Calculated properties

## one Au atom on free-standing monolayer 1H-WSe2 with O in place of one Se of the upper face, where it lands from below
r²SCAN+rVV10 results
remark: this method missed its lab check
height above the mid-plane of the sheet: -3.96 angstrom

## In adatom on free-standing O-doped 1H-WSe₂ monolayer (one upper-face Se replaced by O), where it lands from below
r²SCAN+rVV10 results
remark: this method missed its lab check
height above the mid-plane of the sheet: -3.91 angstrom

## one Ti atom on free-standing monolayer 1H-MoS2 with one S vacancy in the upper face, at 6% biaxial tension, at the transition state for passing through
r²SCAN+rVV10 results
height above the mid-plane of the sheet: 1.09 angstrom
Bader charge of Ti: 1.40 e
Hirshfeld spin population of Ti, N↑ − N↓: 0.37 μB
total magnetisation: 2 μB
minimum Ti–S distance: 2.32 angstrom
minimum Ti–Mo distance: 2.43 angstrom

## Au adatom on a free-standing 1T-HfS₂ monolayer containing a single top-layer S vacancy, where it lands from above
r²SCAN+rVV10 results
remark: this method missed its lab check
height above the mid-plane of the sheet: 1.61 angstrom

## individual Ti atom on a free-standing 1H-WS₂ membrane with a defect cut from its upper face by removing one W and three S atoms bonded to it, at its deepest site
r²SCAN+rVV10 results
height above the mid-plane of the sheet: -0.17 angstrom
Bader charge of Ti: 1.47 e
Hirshfeld spin population of Ti, N↑ − N↓: 0.42 μB
total magnetisation: 2 μB
minimum Ti–S distance: 2.30 angstrom
minimum Ti–W distance: 2.92 angstrom

## one Ti atom on free-standing monolayer 1H-WSe2 with O in place of one Se of the upper face, where it lands from below
r²SCAN+rVV10 results
remark: this method missed its lab check
height above the mid-plane of the sheet: -3.28 angstrom

## Pt adatom on a free-standing 1T-HfSe₂ monolayer containing a single top-layer Se vacancy, at the transition state for passing through
r²SCAN+rVV10 results
height above the mid-plane of the sheet: 0.10 angstrom
Bader charge of Pt: -1.06 e
Hirshfeld spin population of Pt, N↑ − N↓: 0.00 μB
total magnetisation: 0 μB
minimum Pt–Hf distance: 2.50 angstrom
ΔE_def(sheet): 1.00 eV

## lone tin atom on a free-standing one-layer GaSe membrane with one missing Se atom in the top face, where it lands from above
r²SCAN+rVV10 results
remark: this method missed its lab check
height above the mid-plane of the sheet: 3.20 angstrom

## Sb adatom on free-standing O-doped 1H-MoSe₂ monolayer (one upper-face Se replaced by O), at the transition state for passing through
r²SCAN+rVV10 results
height above the mid-plane of the sheet: -1.40 angstrom
Bader charge of Sb: 0.48 e
Hirshfeld spin population of Sb, N↑ − N↓: 0.18 μB
total magnetisation: 1 μB
minimum Sb–Se distance: 2.50 angstrom
minimum Sb–Mo distance: 2.62 angstrom

## one Ti atom on free-standing monolayer 1H-MoSe2 with one Se vacancy in the upper face, at the transition state for passing through
r²SCAN+rVV10 results
height above the mid-plane of the sheet: -0.56 angstrom
Bader charge of Ti: 1.28 e
Hirshfeld spin population of Ti, N↑ − N↓: 0.03 μB
total magnetisation: 0 μB
minimum Ti–Se distance: 2.37 angstrom
minimum Ti–Mo distance: 2.38 angstrom

## one Sb atom on suspended single-layer 1H-WSe₂ containing one W vacancy, where it lands from above
r²SCAN+rVV10 results
remark: this method missed its lab check
height above the mid-plane of the sheet: 2.74 angstrom

## free-standing monolayer h-BN with a Stone-Wales defect and one adsorbed Li atom, at the transition state for passing through
r²SCAN+rVV10 results
remark: the atom heals the defect
height above the mid-plane of the sheet: 0.01 angstrom
Bader charge of Li: 0.86 e
Hirshfeld spin population of Li, N↑ − N↓: 0.01 μB
total magnetisation: 1 μB
minimum Li–N distance: 1.68 angstrom
minimum Li–B distance: 1.88 angstrom